According to LDA, a hafnium-on-scandium substitution (HfSc) in intermetallic ScRhAu2 (P4/mmm) (1 in 8) has a near-Fermi-level density of states (DOS, window half-width ≈ 0.4 eV) of 0.245 states/eV per atom.